Simulation summary

Calculations on tetragonal Ir5Ni intermetallic (P4/mmm) with PET-OMat-S (machine-learned potential) yield a cell volume per atom of 13.9 Å³ per atom.
With hybrid DFT (HSE06), we obtain for rhombohedral AgAlS2 (silver aluminum sulfide) (R-3m) a theoretical direct band gap of 3.203 eV. Experimentally, AgAlS2 (chalcopyrite, I-42d) has a band gap of 3.13 eV.
With DFT (PBEsol), we obtain for Zn4Se3Te (Cm) (remark: doubtful) a static dielectric constant κ of 10.5.
With hybrid DFT (HSE06), we obtain for orthorhombic SrCuO2 (strontium copper oxide) (Cmcm) (+3.6% shear strain between [010] and [001]) an average DOS within approximately ±0.2 eV of the Fermi level of 0.129 states/eV per atom, an E_strain of 4.575 meV/atom and a σ_shear of 2.842 GPa.
With hybrid DFT (HSE06), we obtain for trigonal RbSnAs (rubidium tin arsenide) (P3m1) a theoretical electronic band gap of 0.67 eV.
With DFT (PBEsol), we obtain for tetragonal LaNaOSe (P4/nmm) a cell volume per atom of 20.7 Å³ per atom.
With HSEsol+SOC, we obtain for tetragonal Ti2Pd2NiCuZn2 (P-4m2) a cell volume per atom of 13.5 Å³ per atom.
With r2SCAN+SOC, we obtain for L12 CrPd3 (Pm-3m) (remark: not the ground state) a net magnetization of 0.81 μ_B/atom.